{"formula": "β-SiC", "case": "interstitial hydrogen atom neighboring a substitutional boron impurity at the carbon site, 3C polytype, charge +1, spin 1/2, about C2v symmetry, nucleus: C with 4 Si at 1.87 to 1.89 Å, 3.12 Å from the atom with the most spin, mean of 4 alike", "xc": "PBEsol on HSE06 geometries", "remark": "probably depends on the cell's size", "isotropic ¹³C hyperfine coupling a [MHz]": 1.29, "axial ¹³C hyperfine coupling b (A∥ = a + 2b) [MHz]": 2.42, "net spin on the atom (in its Voronoi cell) [electrons]": 0.021}
{"formula": "adsorbed Mo(CO)6 on rutile TiO2(110) after chlorination to 2.6 terminal plus 2.6 bridging Cl per nm²", "case": "adsorbed without dissociation, 0.87/nm²", "xc": "ωB97M-V//r²SCAN+rVV10", "remark": "not checked against measurements; depends on the slab's thickness", "adsorption energy (negative if bound) [eV]": -0.96}
{"formula": "gaseous SbO2Cl", "case": "name: chlorodioxoantimony", "xc": "binary-encounter-Bethe (BEB) theory on Hartree-Fock orbitals with an ωB97M-V threshold", "remark": "this method missed its lab check", "peak total electron-impact ionization cross section [Å²]": 8.82}
{"formula": "Rh(111) with no preadsorbed species", "case": "gain peak (mostly the symmetric C-H stretch of CH3 bonded to Al and Rh) in the infrared difference spectrum (after less before, reacting groups only, field normal to the surface, 20 cm-1 line width) of the step AlMe3 → AlMe2* + Me*, 1.0 nm² supercell", "xc": "r²SCAN+rVV10", "remark": "such values missed their lab check in r2SCAN+rVV10; the product may have lower forms", "harmonic wavenumber [cm-1]": 2943}
{"formula": "amorphous indium-zinc oxide (2:1 In:Zn)", "case": "O atom (bonded to 4 In; 2.93 Å from the defect) at an O vacancy (charge 0; the missing O was bonded to 3 In and 1 Zn; nearest metals In at 2.0 Å, In at 2.1 Å, In at 2.5 Å, Zn at 2.8 Å and In at 3.0 Å)", "xc": "r2SCAN meta-GGA", "remark": "such values missed their lab check; a learned potential made the glass; it may ionize in a larger cell", "quadrupole coupling C_Q of ¹⁷O [MHz]": 1.55, "field-gradient asymmetry η": 0.85}
{"formula": "bilayer of GaSe-type GaInS2 (S-In-Ga-S from the bottom) on SnS2 sliding from AbC AbbA to AbC BccB stacking", "case": "site letters run upward, cations lowercase and anions uppercase, layers constrained to equal in-plane lattice constants", "xc": "DFT-LDA", "remark": "not checked against measurements", "peak interlayer shear stress (out of AbC BccB stacking) [MPa]": 352}
{"formula": "Zn_2 on the (101) surface of α-cristobalite SiO2 bearing 4.9 F atoms per nm²", "case": "minimum-energy configuration found, non-reacted with the surface", "xc": "r²SCAN+rVV10", "remark": "this method missed its lab check", "binding energy per atom against isolated adatoms (positive if bound) [eV]": 0.04, "energy to detach one atom as an isolated adatom [eV]": 0.07, "energy per atom relative to the bulk metal [eV]": 1.51, "binding energy per atom against free atoms (positive if bound) [eV]": 0.18}
{"formula": "CH4 adsorbed on the hydroxylated monoclinic ZrO2 (001) surface (7.5 bridging OH/nm²)", "case": "adsorbed without dissociation, 0.93/nm²", "xc": "rev-vdW-DF2//r²SCAN+rVV10", "remark": "not checked against measurements", "adsorption energy (negative if bound) [eV]": -0.18}
{"formula": "ligand-exchange pathway from HfI4 + SiH2Cl2 to HfHI3 + SiHCl2I in the gas phase", "xc": "PBE0-D3(BJ)//ωB97X-D3(BJ)", "remark": "not checked against measurements", "reaction enthalpy at 298 K [kJ/mol]": 114.6}
{"formula": "rutile TiO2 with 1 Sc for Ti and 1 Sb for Ti in 16 formula units", "case": "lowest arrangement found, stress-free, space group Fmm2, the ideal rutile cell's axes a ≤ b, single domain at 0 K and fixed strain", "xc": "DFT (PBEsol)", "remark": "the same calculation in r2SCAN+rVV10 missed its lab check; a very soft mode makes the permittivity uncertain along one axis; functionals disagree over twofold along one direction; functionals disagree on whether it's polar; the cell is polar, so this may be a frozen ferroelectric's response; undoped rutile TiO2 comes out much too soft", "lowest principal static permittivity": 214, "middle principal static permittivity": 320, "highest principal static permittivity": 1030}
{"formula": "Ru", "sg": "#225", "case": "under (111)[-1-12] shear, all other stress components relaxed", "xc": "r2SCAN meta-GGA", "remark": "past the first instability in r2SCAN", "distance between the Ru-Ru neighbours that the load stretches most (at 28% shear strain) [Å]": 2.979}
{"formula": "amorphous indium-gallium oxide (2:1 In:Ga)", "case": "O atom (bonded to 4 In at 2.10 to 2.27 Å), defect-free, melt-quenched sample 7", "xc": "r2SCAN meta-GGA", "remark": "such values missed their lab check; a learned potential made the glass", "quadrupole coupling C_Q of ¹⁷O [MHz]": 1.88, "field-gradient asymmetry η": 0.65}
{"formula": "SiH3Cl* dissociation to SiH3* and Cl* on the Ni/Si-terminated NiSi(111) surface at a preadsorbed CO coverage of 8.6 nm⁻²", "case": "1.16 nm² surface supercell", "xc": "RPBE//rev-vdW-DF2", "remark": "the barrier may be too high, as the path starts above the reactants' lowest state; the surface itself rearranges; the layer rearranges into a higher form than its reference, and a lower one may exist; the clean surface was searched harder than the layer", "energy of the transition state less that on the clean surface, both relative to the gas [eV]": 1.96}
{"formula": "reaction Co(Me-amd)2* → Co(Me-amd)* + Me-amd* on Si-terminated CoSi2(111) precovered with 2.0 Me-amd per nm²", "case": "1.49 nm² cell, Me-amd: N,N'-dimethylacetamidinate", "xc": "harmonic transition-state theory on optB88-vdW//rev-vdW-DF2", "remark": "the same calculation in rev-vdW-DF2 missed its lab check on clean surfaces' barriers; the layer rearranges into a higher form than its reference, and a lower one may exist; no saddle was found on the path; may be too fast, as any rise to the separated fragments isn't counted", "log10 of the forward rate constant in s⁻¹ (200 °C)": 11.3, "log10 of the forward rate constant in s⁻¹ (300 °C)": 11.6, "log10 of the forward rate constant in s⁻¹ (400 °C)": 11.8, "log10 of the reaction probability per collision from the gas (300 °C, if the layer doesn't block it)": 0.0}
{"formula": "beta-Si3N4", "sg": "#176", "case": "substitutional niobium impurity at the silicon site, -1 charge state, spin-1, near-Cs symmetry", "xc": "r²SCAN on HSE06 geometries", "net spin on all the N atoms [electrons]": 0.44, "net spin on all the Nb atoms [electrons]": 1.35, "net spin on all the Si atoms [electrons]": 0.21}
{"formula": "vanadium on Zr's site in free-standing monolayer ZrNCl (β)", "xc": "HSE06 hybrid DFT", "remark": "such values missed their lab check", "transition level above valence band (+1/0) [eV]": 1.53, "transition level below conduction band (+1/0) [eV]": 1.36, "transition level relative to the vacuum level (+1/0) [eV]": -5.90, "transition level above valence band (0/-1) [eV]": 2.14, "transition level below conduction band (0/-1) [eV]": 0.75, "transition level relative to the vacuum level (0/-1) [eV]": -5.29}